Calculated properties

HSE06 hybrid DFT gives the complex formed by vanadium replacing silicon and a carbon self-interstitial in 4H-silicon carbide (P6₃mc, No. 186) (4H polytype, charge 0, spin 1/2, on the quasi-cubic site of Si, about Cs symmetry, nucleus: Si with 4 C at 1.85 to 1.89 Å, 3.33 Å from the atom with the most spin, mean of 2 alike) (remark: the isotropic part lacks core polarization) a principal ²⁹Si hyperfine value (smallest in size) of -54.9 MHz, a principal ²⁹Si hyperfine value (middle in size) of -55.1 MHz and a principal ²⁹Si hyperfine value (largest in size) of -76.6 MHz.